Ba2AuCu in Amm2
functional: GGA-PBEsol
density of electronic states g(E) within roughly 0.2 eV on either side of the Fermi level: 0.724 states/eV per atom
mean Fermi speed: 4.234 10⁵ m/s

ScAuAg in P4/nmm, #129, (100) slab, 5.3-Å-thick slab
functional: GGA-PBEsol
density of electronic states g(E) within roughly 0.2 eV on either side of the Fermi level: 0.805 states/eV per atom